First-principles data

1. ZrSi2 (Cmcm), 0.2 at.% excess Si: PBEsol + transition-state theory with r²SCAN vibrations (remark: the same calculation in r2SCAN missed its lab check on diffusion in compounds; a lower path may exist) activation energy for net-transport (non-tracer) diffusion of Zr along the c axis at 300 °C 4.30 eV, log10 D_Zr (cm²/s) at 100 °C, ∥ c, net transport, not tracer -58.9, log10 D_Zr (cm²/s) at 300 °C, ∥ c, net transport, not tracer -38.6, log10 D_Zr (cm²/s) at 400 °C, ∥ c, net transport, not tracer -33.0